Simulation summary

Task: estimate the PBEsol (partly with r2SCAN force constants) + T-matrix and Boltzmann transport result for interstitial C in beta-Si3N4 (P63/m) (charge -2, no free-carrier scattering, averaged over directions) (remark: the same calculation in r2SCAN missed its lab check on dopants that give free carriers; the defect's scattering is probably a little low; this method makes the pure crystal's conductivity far too high; a defect's relative effect may be much too large).
Answer: threshold defect concentration (10% decrease in lattice thermal conductivity κ_lat, 300 K) 6.5e+18 cm^-3 and threshold defect concentration (50% decrease in lattice thermal conductivity κ_lat, 300 K) 7.8e+19 cm^-3

Q: What does PBEsol (partly with r2SCAN force constants) + T-matrix and Boltzmann transport give for interstitial Al in indium monophosphide (charge +2, 1 unpaired electron, no free-carrier scattering) (remark: the same calculation in r2SCAN missed its lab check on dopants that give free carriers; the defect's scattering is probably a little low; leaves out scattering by the defect's spin or reorientation)?
A: The threshold defect concentration (10% decrease in lattice thermal conductivity κ_lat, 300 K) is 4.4e+18 cm^-3 and the threshold defect concentration (50% decrease in lattice thermal conductivity κ_lat, 300 K) is 6.8e+19 cm^-3.

Q: What does PBEsol (partly with r2SCAN force constants) + T-matrix and Boltzmann transport give for interstitial Fe in sapphire (aluminium oxide) (charge +3, 1 unpaired electron, no free-carrier scattering, averaged over directions) (remark: the same calculation in r2SCAN missed its lab check on dopants that give free carriers; the defect's scattering is probably a little low; leaves out scattering by the defect's spin or reorientation; sensitive to a small gap between the defect's levels)?
A: The threshold defect concentration (10% decrease in lattice thermal conductivity κ_lat, 300 K) is 2.4e+19 cm^-3 and the threshold defect concentration (50% decrease in lattice thermal conductivity κ_lat, 300 K) is 3.6e+20 cm^-3.

Q: What does HSE06 (partly with r2SCAN force constants) + T-matrix and Boltzmann transport give for interstitial P in bixbyite indium sesquioxide (charge +5, no free-carrier scattering) (remark: the same calculation in r2SCAN missed its lab check on dopants that give free carriers; the defect's scattering is probably a little low; rough, as an atom is too loosely held to be harmonic)?
A: The threshold defect concentration (10% decrease in lattice thermal conductivity κ_lat, 300 K) is 3.5e+18 cm^-3 and the threshold defect concentration (50% decrease in lattice thermal conductivity κ_lat, 300 K) is 5.8e+19 cm^-3.

Task: estimate the PBEsol (partly with r2SCAN force constants) + T-matrix and Boltzmann transport result for Mn at the Ga position in gallium mononitride (charge +2, 2 unpaired electrons, no free-carrier scattering, averaged over directions) (remark: the same calculation in r2SCAN missed its lab check on dopants that give free carriers; the defect's scattering is probably a little low; leaves out scattering by the defect's spin or reorientation; the change in the bonds probably reaches beyond the atoms calculated; from a small supercell, whose images affect the defect strongly).
Answer: threshold defect concentration (10% decrease in lattice thermal conductivity κ_lat, 300 K) 1.3e+19 cm^-3 and threshold defect concentration (50% decrease in lattice thermal conductivity κ_lat, 300 K) 2.9e+20 cm^-3

Q: What does r2SCAN + T-matrix and Boltzmann transport give for interstitial P in germanium (charge -1, no free-carrier scattering) (remark: this method missed its lab check on dopants that give free carriers; rough, as its electronic state depends on the k-points; rough, as an atom is too loosely held to be harmonic; sensitive to a small gap between the defect's levels)?
A: The threshold defect concentration (10% decrease in lattice thermal conductivity κ_lat, 300 K) is 7.9e+18 cm^-3 and the threshold defect concentration (50% decrease in lattice thermal conductivity κ_lat, 300 K) is 1.6e+20 cm^-3.

Task: estimate the r2SCAN + T-matrix and Boltzmann transport result for Sr on Zn's site in wurtzite ZnO (P63mc) (neutral, averaged over directions) (remark: this method missed its lab check).
Answer: threshold defect concentration (10% decrease in lattice thermal conductivity κ_lat, 300 K) 9.2e+18 cm^-3 and threshold defect concentration (50% decrease in lattice thermal conductivity κ_lat, 300 K) 2.1e+20 cm^-3

Task: estimate the PBEsol (partly with r2SCAN force constants) + T-matrix and Boltzmann transport result for interstitial Ti in aluminium nitride (charge +2, 2 unpaired electrons, no free-carrier scattering, averaged over directions) (remark: the same calculation in r2SCAN missed its lab check on dopants that give free carriers; the defect's scattering is probably a little low; leaves out scattering by the defect's spin or reorientation).
Answer: threshold defect concentration (10% decrease in lattice thermal conductivity κ_lat, 300 K) 4.9e+18 cm^-3 and threshold defect concentration (50% decrease in lattice thermal conductivity κ_lat, 300 K) 6.6e+19 cm^-3

Q: What does PBEsol (partly with r2SCAN force constants) + T-matrix and Boltzmann transport give for P on O's site in monoclinic HfO2 (P21/c) (threefold O site, charge -1, P relaxed off the site, no free-carrier scattering, averaged over directions) (remark: the same calculation in r2SCAN missed its lab check on dopants that give free carriers; the defect's scattering is probably a little low; the host's anharmonic force constants fit less well than usual)?
A: The threshold defect concentration (10% decrease in lattice thermal conductivity κ_lat, 300 K) is 3.2e+19 cm^-3 and the threshold defect concentration (50% decrease in lattice thermal conductivity κ_lat, 300 K) is 5e+20 cm^-3.

Q: What does r2SCAN + T-matrix and Boltzmann transport give for Be at the Sn position in rutile tin(IV) oxide (P42/mnm, #136) (charge -2, Be relaxed off the site, no free-carrier scattering, averaged over directions) (remark: this method missed its lab check on dopants that give free carriers; the defect's scattering is probably a little low)?
A: The threshold defect concentration (10% decrease in lattice thermal conductivity κ_lat, 300 K) is 1.2e+19 cm^-3 and the threshold defect concentration (50% decrease in lattice thermal conductivity κ_lat, 300 K) is 1.6e+20 cm^-3.